DFT results

formula & space group & system & functional & result \\
\hline
trigonal Ga$_{2}$InPAs$_{2}$ & P3m1 & (0001) biaxial strain, ε = -3% & HSE06 & out-of-plane strain ε$_{⊥}$ for the (0001) orientation 1.343 % \\
Sr2CuF6 & Cmce & +1% uniaxial strain along [100], other dimensions held & r2SCAN & mean nearest-neighbour distance 2.156 Å; shortest Cu nearest-neighbour distance 1.897 Å; d$_{max}$ from Cu to its first coordination shell 1.897 Å \\